DFT results

Formula & System & Theory & Remark & ¹⁷O QCC (C_Q) [MHz] & ηQ \\
\hline
low-density a-InGaZnO4 (ρ = 4.75 g/cm³) & O atom (bonded to 2 In and 1 Zn at 1.94 to 2.11 Å), defect-free, quenched sample 6 & DFT (r2SCAN) & such values missed their lab check; a learned potential made the glass & 5.61 & 0.49 \\